First-principles data

We ran DFT (r2SCAN) on Hf2Co2SnSb [P-4m2] and found that its incompressibility is 142 GPa.